Calculated properties

Task: estimate the DFT-PBE result for TiAlC2 (10-10) (#166) (3.6 Å film).
Answer: average nearest-neighbor distance 1.948 angstrom, z_max − z_min of the slab's atomic positions 3.133 angstrom and min. internuclear distance 1.703 angstrom

Task: estimate the DFT-PBEsol result for the (11-20) surface of zinc silicon nitride (ZnSiN2) (#156) (6.1 Å film).
Answer: average nearest-neighbor distance 1.753 angstrom, z_max − z_min of the slab's atomic positions 5.133 angstrom and min. internuclear distance 1.638 angstrom

Q: What does DFT-PBE give for the (11-20) surface of MgZnSSe (P3m1) (12.1 Å film)?
A: The average nearest-neighbor distance is 2.400 angstrom, the z_max − z_min of the slab's atomic positions is 10.83 angstrom and the min. internuclear distance is 2.287 angstrom.

Q: What does DFT-PBEsol give for TaW6 (001) (#12) (14.0 Å film)?
A: The average nearest-neighbor distance is 2.671 angstrom, the z_max − z_min of the slab's atomic positions is 12.64 angstrom and the min. internuclear distance is 2.588 angstrom.